Calculated properties

HfO2 (hafnium oxide) [Pca21, no. 29], Al-Sr pair (Al_Hf–Sr_Hf) by PBE0 (remark: the host may rearrange around Al_Hf–Sr_Hf(+3); the host may rearrange around Al_Hf–Sr_Hf(0)) => E(+3/0) - E_VBM 0.82 eV